Crystal	Space group	Case	Theory	Calculated band gap [eV]	experimental value
SnGeSe4	P2/m	+3% biaxial strain in the (100) plane, other dimensions held	LDA	0.00	-
Cu2InAlO4	P-3m1	+1.6% biaxial strain in the (0001) plane	LDA	0.72	-
wurtzite CdSe	P63mc	-	r2SCAN0	2.42	band gap = 1.74 eV (300 K)
TaWNi6	P-6m2, hexagonal	-	LAK	0.00	-
In3ScAl2N6	P31m	on the lattice of Ga3ScAl2N6	GW (G₀W₀@PBE)	2.89	-
MnCoPdNi	Pmm2, orthorhombic	ε_biax = +2.25% in the (100) plane	PBE	0.00	-
Ta4Se5S3	Cm, monoclinic	-	vdW-DF-cx	0.00	-
Ag2Cu3AuSn2	Pm, monoclinic	ε_biax = +1% in the (001) plane	PBE	0.00	-
rock-salt zinc oxide	-	-	HSE06	2.63	ZnO (P63mc): band gap = 3.37 eV (300 K)
AlGaN2	P4/mmm, tetragonal	-	PBEsol	1.05	-
TiSnS4	I-4m2	-	PBE0	2.01	-
Mo3Co	P4/mmm	on the lattice of Fe3Co	r²SCAN	0.00	-